* Sr4GeTe2 (space group Pnma): r²SCAN+rVV10 E_f -1.33 eV per atom
* NaCl-type BaPo: r²SCAN+rVV10 E_f -1.86 eV per atom
* NaBa4Lu3H6O6 (space group R-3): DFT (r2SCAN) E_f -2.14 eV per atom
* ZnGeO3 ilmenite: r²SCANh E_f -1.78 eV per atom
* Ge2Te3 (space group P-31m): r²SCAN+rVV10 E_f -0.03 eV per atom
* Sr2CoTaO6 (space group Fm-3m): DFT (r2SCAN) E_f -2.83 eV per atom
* Ti5Ge4 (space group P41212): DFT (r2SCAN) E_f -0.73 eV per atom
* SrCaTi2O6 (space group Cmcm): DFT (r2SCAN) E_f -3.44 eV per atom
* CsKSi2 (space group P23): DFT (r2SCAN) E_f -0.14 eV per atom
* Zn3Si2P2Se4 (space group I-42d): DFT (r2SCAN) E_f -0.58 eV per atom
* LuZnAsO (space group R-3m): r²SCAN+rVV10 E_f -1.98 eV per atom
* Y3Zr2Sn3 (space group P63/mcm): DFT (r2SCAN) E_f -0.76 eV per atom
* Mg8Te7S (space group P-43m): HSEsol E_f -1.07 eV per atom
* Sc2Ti3CN4 (space group I4/mmm): DFT (r2SCAN) E_f -1.85 eV per atom
* Zr3Be2Si2Sb2 (space group P-3m1): DFT (r2SCAN) E_f -0.61 eV per atom
* LaTaNi2Si2 (space group P63/mmc): DFT (r2SCAN) E_f -0.73 eV per atom